* LaOs2Al2B (P4/mmm): r2SCAN meta-GGA Re(ε) at 633 nm 3.7, dielectric loss factor ε″ at 633 nm wavelength 13
* MnFe2 (I4/mmm, no. 139): r2SCAN meta-GGA Re(ε) at 633 nm -6.7, dielectric loss factor ε″ at 633 nm wavelength 33
* Ti4Ga5Al (P4/m, no. 83): r2SCAN meta-GGA Re(ε) at 633 nm 4.2, dielectric loss factor ε″ at 633 nm wavelength 21
* La3Zn2Ge (P-3m1, no. 164): r2SCAN meta-GGA Re(ε) at 633 nm -6.2, dielectric loss factor ε″ at 633 nm wavelength 23
* BaPd2Sb2 (I4/mmm, no. 139): r2SCAN+rVV10 Re(ε) at 633 nm 0.48, dielectric loss factor ε″ at 633 nm wavelength 10
* Pd2PtP (Pnma): r2SCAN meta-GGA Re(ε) at 633 nm -4.0, dielectric loss factor ε″ at 633 nm wavelength 19
* Ca2PtGa2 (C2/m, no. 12): r2SCAN meta-GGA Re(ε) at 633 nm -2.6, dielectric loss factor ε″ at 633 nm wavelength 14
* Nb2V3B6 (Cmmm): r2SCAN meta-GGA Re(ε) at 633 nm 2.1, dielectric loss factor ε″ at 633 nm wavelength 21
* Y3Ru2 (P6_3/m, no. 176): r2SCAN meta-GGA Re(ε) at 633 nm 0.08, dielectric loss factor ε″ at 633 nm wavelength 23
* BaCu5In (I-4m2, no. 119): r2SCAN meta-GGA Re(ε) at 633 nm -11, dielectric loss factor ε″ at 633 nm wavelength 12
* Ba2AuZnGe2 (P-6m2, no. 187): r2SCAN meta-GGA Re(ε) at 633 nm -0.73, dielectric loss factor ε″ at 633 nm wavelength 15
* PtCu2Zn8 (Imm2, no. 44): r2SCAN meta-GGA Re(ε) at 633 nm -8.3, dielectric loss factor ε″ at 633 nm wavelength 18
* Y8SbTe4Se3 (R-3m): r2SCAN+rVV10 Re(ε) at 633 nm -1.6, dielectric loss factor ε″ at 633 nm wavelength 6.0
* La2Rh4Ge3As (P-4m2, no. 115): r2SCAN meta-GGA Re(ε) at 633 nm 0.41, dielectric loss factor ε″ at 633 nm wavelength 12
* Ti3CTe3 (P2_1/m, no. 11): r2SCAN+rVV10 Re(ε) at 633 nm 5.1, dielectric loss factor ε″ at 633 nm wavelength 14
* In2Sn2S3 (C2/c, no. 15): r2SCAN+rVV10 Re(ε) at 633 nm 16, dielectric loss factor ε″ at 633 nm wavelength 18
* Sc2Hf3NbN6 (C2/m, no. 12): r2SCAN meta-GGA Re(ε) at 633 nm -14, dielectric loss factor ε″ at 633 nm wavelength 6.2
* Ca2P (Fm-3m): r2SCAN+rVV10 Re(ε) at 633 nm 4.1, dielectric loss factor ε″ at 633 nm wavelength 4.2
* Sr3Ag4Sn2 (C2/m, no. 12): r2SCAN meta-GGA Re(ε) at 633 nm -3.6, dielectric loss factor ε″ at 633 nm wavelength 19
* Sr2AgZn3 (Imm2, no. 44): r2SCAN meta-GGA Re(ε) at 633 nm -12, dielectric loss factor ε″ at 633 nm wavelength 8.5
* YbPdAl2 (Cmcm): r2SCAN meta-GGA Re(ε) at 633 nm -4.1, dielectric loss factor ε″ at 633 nm wavelength 14
* Ti3Rh4Ga (Pmma, no. 51): r2SCAN meta-GGA Re(ε) at 633 nm 7.6, dielectric loss factor ε″ at 633 nm wavelength 17
* YAgGa3 (I-4m2, no. 119): r2SCAN meta-GGA Re(ε) at 633 nm 0.42, dielectric loss factor ε″ at 633 nm wavelength 21
* CaNi5Ga2 (Immm, no. 71): r2SCAN meta-GGA Re(ε) at 633 nm -9.0, dielectric loss factor ε″ at 633 nm wavelength 21